Simulation summary

DFT (r2SCAN) gives molybdenum incorporated on the vanadium sublattice in titanium vanadium silicide Ti7V3Si6 (P-62m, hexagonal) (1/6 substitution) (remark: doubtful) a net magnetic moment of the simulation cell (spin only) of 3.687 μ_B.

WC predicts that bismuth incorporated on the tin sublattice in BeSnPAs (I2_12_12_1, orthorhombic) (1/10 substitution) (remark: doubtful: the moment doesn't fit the electron count, so bands are partly filled on this k-mesh) has a net magnetic moment of the simulation cell (spin only) of 0.885 μ_B and a maximum spin magnetic moment on a single atom of 0.072 μ_B.

SOGGA gives gallium incorporated on the cobalt sublattice in Sr2CoGe2O7 (P-42_1m, tetragonal) (1/4 substitution) (remark: doubtful: the moment doesn't fit the electron count, so bands are partly filled on this k-mesh) a net magnetic moment of the simulation cell (spin only) of 8.962 μ_B and a maximum spin magnetic moment on a single atom of 2.492 μ_B.

DFT-PBEsol predicts that sodium incorporated on the silicon sublattice (site 1 of 2) in iron silicide FeSi2 (Cmce, orthorhombic) (1/16 substitution) (remark: doubtful: the moment doesn't fit the electron count, so bands are partly filled on this k-mesh) has a net magnetic moment of the simulation cell (spin only) of 0.588 μ_B and a maximum spin magnetic moment on a single atom of 0.148 μ_B.

r2SCAN+D3(BJ) gives Ge substituting for B in Be2H4BNO3F2 (R3) (1 in 4) a net magnetic moment of the simulation cell (spin only) of 1 μ_B and a maximum spin magnetic moment on a single atom of 0.149 μ_B.

WC gives As substituting for Se (site 2 of 3) in Mg2CdSe3 (Cc) (1 in 18) a net magnetic moment of the simulation cell (spin only) of 1 μ_B and a maximum spin magnetic moment on a single atom of 0.528 μ_B.

DFT-PBEsol gives a neutral oxygen-site vacancy (next to 2 Ti and 1 V) in titanium vanadium oxide Ti2VO5 (C2/c, monoclinic) (32-atom simulation cell) (remark: doubtful: it relaxed to a cell whose proportions differ from the given one's by over 8%) a net magnetic moment of the simulation cell (spin only) of 9.735 μ_B and a maximum spin magnetic moment on a single atom of 1.629 μ_B.

r2SCAN+D3(BJ) predicts that chromium incorporated on the nickel sublattice in CdI2-type NiO2 (1/9 substitution) has a net magnetic moment of the simulation cell (spin only) of 2 μ_B and a maximum spin magnetic moment on a single atom of 1.738 μ_B.

vdW-DF gives Si substituting for V in α-Cu3V2O8 (P-1) (1 in 4) (remark: doubtful: the moment doesn't fit the electron count, so bands are partly filled on this k-mesh) a net magnetic moment of the simulation cell (spin only) of 3.99 μ_B and a maximum spin magnetic moment on a single atom of 0.534 μ_B.

optPBE-vdW gives titanium incorporated on the copper sublattice in CuMoO4-III (1/4 substitution) (remark: not the ground state; doubtful: the moment doesn't fit the electron count, so bands are partly filled on this k-mesh) a net magnetic moment of the simulation cell (spin only) of 0.524 μ_B and a maximum spin magnetic moment on a single atom of 0.259 μ_B.

N12 gives Al substituting for B in SrCu2B2O6 (I4/mcm) (1 in 8) (remark: not the ground state) a net magnetic moment of the simulation cell (spin only) of 3.998 μ_B and a maximum spin magnetic moment on a single atom of 0.504 μ_B.

DFT (r2SCAN) gives a neutral cadmium-site vacancy (site 1 of 4) in Cd4Zn3S4Se3 (R3m, rhombohedral) (42-atom simulation cell) (remark: doubtful: the moment doesn't fit the electron count, so bands are partly filled on this k-mesh) a net magnetic moment of the simulation cell (spin only) of 1 μ_B and a maximum spin magnetic moment on a single atom of 0.457 μ_B.

LAK predicts that iridium incorporated on the silicon sublattice in Si2CN4 (Aea2, orthorhombic) (25% Ir-doped) has a net magnetic moment of the simulation cell (spin only) of 1 μ_B and a maximum spin magnetic moment on a single atom of 0.565 μ_B.

r2SCAN+D3(BJ)-ATM predicts that rhenium incorporated on the magnesium sublattice in orthorhombic MgSiN2 (25% Re-doped) has a net magnetic moment of the simulation cell (spin only) of 1 μ_B.

r2SCAN+D3(BJ)-ATM gives scandium incorporated on the zinc sublattice in kesterite Cu2ZnGeS4 (I-4, tetragonal) (1/5 substitution) (remark: doubtful: the moment doesn't fit the electron count, so bands are partly filled on this k-mesh) a net magnetic moment of the simulation cell (spin only) of 0.832 μ_B and a maximum spin magnetic moment on a single atom of 0.234 μ_B.

r2SCAN0 predicts that scandium incorporated on the calcium sublattice in calcium titanium oxide Ca2Ti3O8 (C2/m, monoclinic) (1/8 substitution) (remark: doubtful) has a net magnetic moment of the simulation cell (spin only) of 0.000 μ_B and a maximum spin magnetic moment on a single atom of 0.000 μ_B.

DFT (r2SCAN) predicts that bismuth incorporated on the tellurium sublattice (site 2 of 2) in rubidium telluride RbTe (P-62m, hexagonal) (1/18 substitution) has a net magnetic moment of the simulation cell (spin only) of 1 μ_B and a maximum spin magnetic moment on a single atom of 0.398 μ_B.

DFT-PBEsol gives chlorine incorporated on the selenium sublattice in Cu2HgGeS2Se2 (C2, monoclinic) (1/8 substitution) (remark: doubtful: the moment doesn't fit the electron count, so bands are partly filled on this k-mesh) a net magnetic moment of the simulation cell (spin only) of 0.586 μ_B and a maximum spin magnetic moment on a single atom of 0.092 μ_B.

MGGAC gives Ti substituting for Al in AgAlTe2 (I-42d) (25% Ti) a net magnetic moment of the simulation cell (spin only) of 1.016 μ_B and a maximum spin magnetic moment on a single atom of 0.970 μ_B.

r2SCAN+D3(BJ) gives antimony incorporated on the rhodium sublattice in magnesium rhodium fluoride MgRhF6 (R-3, rhombohedral) (1/4 substitution) a net magnetic moment of the simulation cell (spin only) of 2 μ_B and a maximum spin magnetic moment on a single atom of 0.422 μ_B.

r2SCAN+rVV10 gives tantalum incorporated on the nickel sublattice in spinel Ni2GeO4 (1/8 substitution) a net magnetic moment of the simulation cell (spin only) of 13 μ_B and a maximum spin magnetic moment on a single atom of 1.634 μ_B.

hybrid DFT (HSE06) gives a neutral N vacancy (site 4 of 8) in In6GaAlN8 (Cm) (32-atom cell) (remark: doubtful) a net magnetic moment of the simulation cell (spin only) of 0.000 μ_B and a maximum spin magnetic moment on a single atom of 0.000 μ_B.

DFT-PBEsol gives nitrogen incorporated on the oxygen sublattice (site 4 of 4) in TiSi3O8 (P2/m, monoclinic) (6.25% N-doped) a net magnetic moment of the simulation cell (spin only) of 1 μ_B and a maximum spin magnetic moment on a single atom of 0.542 μ_B.

PBEsol+SOC gives bismuth incorporated on the silicon sublattice in CuInSiO4 (Imma, orthorhombic) (1/6 substitution) a net magnetic moment of the simulation cell (spin only) of 0.995 μ_B, a maximum spin magnetic moment on a single atom of 0.340 μ_B and a maximum absolute local orbital moment of 0.024 μ_B.